First-principles data

r²SCAN run on Al-site Cu in the Σ5 (310)/[001] symmetric tilt GB of RuAl with the CsCl structure, solute coverage 1.18 atoms/nm² (remark: not checked against measurements) finished: segregation energy at the most favorable site relative to the corresponding bulk RuAl site, negative if segregating = -0.83 eV